Computed values

A complex of F on the O site and Zn on the Al site (F_O–Zn_Al) in sapphire (Al2O3) (in its lowest form at each charge) was studied in DD-r²SCAN (remark: not checked against measurements), where its minimum eigenvalue of the elastic dipole tensor P(q = -2), electron chemical potential at the VBM (positive for a defect that expands the host) equals 5.1 eV, its intermediate principal value of the elastic dipole tensor (positive = expansive) for charge state -2, Fermi level at the VBM equals 25.7 eV and its largest elastic dipole eigenvalue at charge -2, Fermi energy at the valence-band maximum (positive if the lattice expands) equals 30.4 eV.